Computed values

optB88-vdW run on BaPd2Al3 in Cmcm finished: average DOS within approximately ±0.4 eV of the Fermi level = 0.456 states/eV per atom
HSE06 hybrid DFT run on Pd5AuCu2 in I4/mmm, Pt at the Cu position, 1 out of 8 finished: ΔE_sub = 0.2 eV
r2SCAN meta-GGA run on dinickel germanide (Ni2Ge) in P63/mmc, Cr at the Ge position, 1 out of 12 finished: average DOS within approximately ±0.4 eV of the Fermi level = 0.606 states/eV per atom, spin polarization P close to the Fermi level = 6.16 %, total magnetic moment per cell = 4.169 μB, maximum site-projected spin moment = 3.009 μB
rVV10 run on UIrSi3 in I4mm finished: average DOS within approximately ±0.4 eV of the Fermi level = 1.015 states/eV per atom, spin polarization P close to the Fermi level = 62.29 %, maximum site-projected spin moment = 2.141 μB